First-principles data

Q: What does r2SCAN-L give for FeMnCo2Ni8 (space group P-31m) (remark: doubtful: it includes the strain energy of another functional's geometry)?
A: The formation energy per atom is -0.03 eV per atom.

Q: What does SevenNet-0 (machine-learned potential) give for CrRu3Al2 (space group No. 65)?
A: The formation energy per atom is -0.48 eV per atom.

Q: What does PET-OMat-S (machine-learned potential) give for MoAs (space group No. 194)?
A: The formation energy per atom is -0.15 eV per atom.

Q: What does PBEsol give for Ti3MoCo3Al (space group No. 187)?
A: The formation energy per atom is -0.06 eV per atom.